hydroxylated α-cristobalite SiO2(101) (4.9 OH/nm², single silanols), etch step (*O)3Si(CH3) + HF(g) + H2O(g) → (*O)2SiF(CH3) + *OH + H2O(g) (HF breaking the Si-O back bond, with H2O as the proton's relay), periodic slab with a lateral area of 1.63 nm² by rev-vdW-DF2//r2SCAN+rVV10 (remark: not checked against measurements; a better way to the gas may need less) → E_des of the gaseous product 0.38 eV